Calculated properties

| formula | symmetry | case | method | remark | result |
|---|---|---|---|---|---|
| amorphous HfO₂ with 6.7×10¹⁴ F atoms/cm² | - | ligand transfer F* + Hacac → acac* + HF, which hands acac to a top Hf atom (originally bonded to 5 F and 1 O), 1.19 nm^2 surface supercell | r2SCAN+rVV10 | not checked against measurements; one patch of a glass that a learned potential made; the product has a lower form; the surface is metastable, as it has a lower form | reaction energy from the separated reactants to the separated products 0.46 eV; energy change on desorption of the gaseous product 1.18 eV |
| 4H-SiC (P63mc) with As on 0.781% of the C sites (3.8×10²⁰ cm⁻³) | - | periodic array of neutral dopants, site beside 4 Si (hexagonal), at the undoped r2SCAN lattice, site symmetry 3m, no spin-orbit coupling | LAK on r2SCAN geometries | the same calculation in HSE06 missed its lab check; another form is close in energy, and other methods may prefer it | calculated Δ(EC − EV) of the pristine host with the same density n of jellium-compensated electrons -0.009 eV; electron optical effective mass (undoped host, same electron concentration, jellium background) 0.421 mₑ; unscreened free-carrier plasma energy of the undoped crystal with as many electrons and a uniform neutralising background 1.11 eV |
| wurtzite ZnO(0001) with a bridging hydroxyl coverage of 5.6 OH/nm² | - | reaction O-H* + GaCl3 → O-GaCl2* + HCl (first ligand exchange), periodic surface cell, 1.08 nm² | RPBE//r2SCAN+rVV10 | r2SCAN+rVV10 missed its lab check on barriers; the polar slab has an unscreened field; the saddle may be that of another motion | forward barrier from an intermediate state 1.79 eV; ETS relative to separated reactants -0.58 eV; reverse barrier from an intermediate 1.05 eV; ΔE‡_overall, largest rise from any state to a subsequent one, desorption step included 1.79 eV |
| H-loss channel forming SiH₃CHCH₂SiH₃⁻ in DEA to gaseous (CH₂SiH₃)₂ | - | parent molecule: 1,4-disilabutane | B2GP-PLYP-D3(BJ)//ωB97X-D3(BJ) | not checked against measurements | thermodynamic energy threshold E_thr at 0 K 3.00 eV |
| anatase-phase TiO₂ with 2 Ti replaced by Sb and 2 O replaced by N in a cell of 8 formula units | - | most favorable arrangement found, cell and ions relaxed, space group Pm, axes referred to ideal anatase, a ≤ b | DFT-PBEsol | not checked against measurements | unit-cell dimension a 3.772 Å; b-axis lattice constant 3.819 Å; cell length c 9.957 Å; formula unit volume Vfu 35.86 Å3 |
| bare Mo(110) versus 4H-SiC(0001), with one OH on each top Si atom | - | initial uptake of Mo(CO)6 with no inhibitor, at 10 Pa precursor | transition-state theory on rev-vdW-DF2//r2SCAN+rVV10 (no better than guessing on published processes) | this method missed its lab check on sticking probabilities; first steps on ideal surfaces, not a film's selectivity; this approach missed its lab check on selectivity; uptake on Mo(110) may be too high | decimal log of the ratio of uptake rates on Mo(110) and on OH-terminated SiC at 150 °C 18.9; decimal log of the ratio of uptake rates on Mo(110) and on OH-terminated SiC at 250 °C 15.9; decimal log of the ratio of uptake rates on Mo(110) and on OH-terminated SiC at 350 °C 13.9 |
| dried amorphous SiO₂ substrate with exposed, strained silicon sites and 1.4 × 10¹⁴ free OH groups per cm² | - | surface O atom (bonded to Si, and to Zr of the adsorbate; 0.8 Å below the adsorbate-free surface's top heavy atom) beside reacted ZrCl4 (split into Cl3Zr (on O) and Cl (on Si)), adsorbed at a surface density of 0.69 × 10¹⁴ per cm² | r2SCAN ΔSCF on r2SCAN+rVV10 geometries | its lab check passed, but had no case like this; one small patch, and a learned potential made the glass; the surface is metastable, as it has a lower form; other products may be lower | EB(O 1s) (adsorbate-free surface E_vac = 0, calibrated to one experimental line) 537.44 eV; ΔBE(O 1s) vs. the substrate peak -0.73 eV; O 1s CLS in the initial-state approximation, relative to the substrate peak 0.06 eV; O 1s core-level shift from the substrate line (final-state part only) -0.79 eV |
| reaction Ti(N(CH3)2)2Cl2(g) + 3/2 Si2H6(g) → TiSi2(s) + 2 CH3NCH2(g) + SiCl2(g) + 11/2 H2(g) | - | - | r2SCAN+rVV10//rev-vdW-DF2 | this method missed its lab check, putting depositions too far uphill | reaction energy (electronic) 4.53 eV; thermodynamic driving force as ΔG of reaction at 200 °C, each gas at 1 bar 0.56 eV; thermodynamic driving force as ΔG of reaction at 300 °C, each gas at 1 bar -0.15 eV; thermodynamic driving force as ΔG of reaction at 400 °C, each gas at 1 bar -0.86 eV |
| (010) surface of fluorinated β-Ga₂O₃, 11.6 F atoms/nm² | - | ligand transfer F* + Al(CH3)3 → CH3* + AlF(CH3)2, which hands CH3 to a top Ga atom (originally bonded to 3 F and 2 O; already with 1 CH3 in place of as many F), 1.37 nm^2 surface supercell | r2SCAN+rVV10 | the surface is metastable, as it has a lower form | ZPE correction to the reaction energy (separated reactants → separated products) 0.03 eV |
| amorphous SiCN:H dielectric whose H atomic fraction is 39% (represented by Si₃₆N₂₂C₂₈H₅₄) | - | one He atom, bottleneck geometry for a single cell: centre to nearest atom of the empty glass 1.96 Å, shortest guest–glass separation He···H 2.09 Å | r2SCAN+rVV10 | not checked against measurements; the glass is a bond-switching model | bottleneck energy of the easiest permeation path through the glass, relative to the permeant in vacuum 0.09 eV; overall diffusion barrier along the optimal minimum-energy path (MEP) through the glass, referenced to the lowest-energy site 0.11 eV; permeation-barrier zero-point correction ΔE_ZPE 0.03 eV |
| pristine TiN(100) | - | ordered monolayer of the phosphonic acid C10H6F17O3P (R-PO(OH)2 → RPO3* + H2, R = 1H,1H,2H,2H-perfluorodecyl) | optB88-vdW on rev-vdW-DF2 geometries | this kind of calculation missed its lab check | surface coverage that minimizes the energy per molecule (out of 2.8, 3.2 and 3.74) 2.80 molecules/nm² |
| Ru₂Si | Pnma, #62 | free-standing (001) slab, 0.99 nm thick,, slab of 16 atomic planes cleaved to leave Si 0.24 Å above the underlying Ru plane on each face, conduction along [100] at 300 K | DFT-r2SCAN | not checked against measurements | ballistic-limit G/W (chemical potential shift Δμ = -0.2 eV) 5.01 G₀/nm; ballistic-limit G/W (chemical potential shift Δμ = -0.1 eV) 5.08 G₀/nm; ballistic-limit G/W (chemical potential shift Δμ = +0.1 eV) 5.15 G₀/nm; ballistic-limit G/W (chemical potential shift Δμ = +0.2 eV) 5.28 G₀/nm |
| CCC adsorbed on Al/Co-terminated CoAl(110) | - | - | rev-vdW-DF2 | the program warned about an electronic state | d_min(C–Co), adsorbate C to surface Co 1.86 Å; d_min(C–Al), adsorbate C to surface Al 2.15 Å; length of the C–C bond in the adsorbed state 1.35 Å |
| breaking of the silicon-silicon bond in Si(OH)₃-SiH₃ (a molecular model of silicon) by liquid water | - | 1 further explicit water, in pure water, associative path | ωB97M-V/SMD//B3LYP-D4 | this method missed its lab check; in ωB97M-V/SMD it lies below a neighboring minimum, so is no barrier from that side | relative Gibbs energy of TS1 (Si-O formation, 25 °C, separated reactants taken as zero) 65.3 kJ mol⁻¹ |
| W₂C (tungsten semicarbide) | P-31m, #162 | neutral vacant W site, W chemical potential set to that of the pure element | r2SCAN+rVV10 on rescaled r2SCAN geometries | not checked against measurements | E_f 1.54 eV |
| gaseous Cr(OH)⁺ | - | quintet, cation of: hydroxochromium | ωB97X-D3(BJ) | - | zero-point energy EZP 0.328 eV |